DFT results

Q: What does RPBE ΔSCF on r2SCAN+rVV10 geometries give for a surface W atom (bonded to 10 W, and to N of the adsorbate; 0.1 Å above the adsorbate-free surface's top heavy atom; one of 2 alike) beside intact adsorbed SiMe2(NMe2)2 on W(110) (clean surface) (θ = 0.88 nm⁻²) (remark: its lab check passed, but had no case like this; at best metastable, as a reacted form is lower)?
A: The W 4f7/2 binding energy (referenced to the Fermi level, calibrated to one measured line) is 31.27 eV and the binding energy offset of the tungsten 4f7/2 photoemission peak from the substrate's own peak is -0.12 eV.